Calculated properties

| formula | case | functional | remark | net Pt deposition per ALD cycle at 400 °C [atoms/nm²] | net Si deposition per ALD cycle at 400 °C [atoms/nm²] |
|---|---|---|---|---|---|
| thermally activated ALD of PtSi using Pt(PF3)4/SiH3Cl cycles on PtSi(011) terminated by silicon (cell edges b < a < c) | doses: 10 Pa for 2 s then 100 Pa for 10 s, with 5 s purges | a mean-field microkinetic model on optB88-vdW//rev-vdW-DF2 (worse than guessing on published processes) | this model missed its lab check; growth from the precursor alone may be false; some by-products' volatility is assumed; saturation is unsure, as dense layers rebuild the surface; unlimited, CVD-like growth from an endless supply of gas, off the film's composition | 43 | 2.0 |